DFT results

r2SCAN+rVV10 shifted to the HSE06 gap predicts that BiInSn2S5 (Cmc2_1) has a computed absorption edge offset above E_g of 0.07 eV, a lowest photon energy with direct absorption coefficient α_dir ≥ 10 μm⁻¹ of 2.28 eV, a direct contribution to the absorption coefficient at 589 nm of 5.7 per μm and a maximum theoretical PV efficiency for a 0.5-micrometer-thick absorber (direct absorption only) of 25.7 %. r2SCAN+rVV10 predicts that C11H11ClN2Sn (P-1) has a ΔH_f of -0.11 eV atom⁻¹. r2SCAN+U+rVV10 shifted to the HSE06 gap predicts that RbMnI3 (P-1) has a lowest photon energy with direct absorption coefficient α_dir ≥ 1 μm⁻¹ of 4.37 eV, a computed absorption edge offset above E_g of 0.05 eV, a lowest photon energy with direct absorption coefficient α_dir ≥ 10 μm⁻¹ of 4.59 eV, a direct contribution to the absorption coefficient at 589 nm of 0.00 per μm and a maximum theoretical PV efficiency for a 0.5-micrometer-thick absorber (direct absorption only) of 0.0 %. r2SCAN gives BaPt4Sn2 (I4/mcm) an imaginary part of the interband dielectric function at 0.5 eV of 35, an imaginary part of the interband dielectric function at 0.75 eV of 32, an imaginary part of the interband dielectric function at 1 eV of 30, an imaginary part of the interband dielectric function at 1.25 eV of 17, an imaginary part of the interband dielectric function at 1.5 eV of 13 and an imaginary part of the interband dielectric function at 2 eV of 13. r2SCAN predicts that Am2Ti2O5S2 (I4/mmm) has a V/N of 15.3 Å³/atom. r2SCAN+rVV10 gives C12H21CuN2Si (P-1) a nitrogen 2p occupation number per atom of 3.9, a VBM-referenced center of mass of the occupied N 2p partial DOS of -4.69 eV, a hydrogen 1s occupation number per atom of 0.6, a VBM-referenced center of mass of the occupied H 1s partial DOS of -5.70 eV, a copper 3d occupation number per atom of 9.7 and a VBM-referenced center of mass of the occupied Cu 3d partial DOS of -1.34 eV. r2SCAN+rVV10 predicts that YTe2 (P4/nmm) has an imaginary part of the interband dielectric function at 3 eV of 11 and an imaginary part of the interband dielectric function at 5 eV of 11. r2SCAN+rVV10 predicts that Cs2SnBr2F4 (I4/mmm) has an energy separation between the two highest valence bands of 0.00 eV.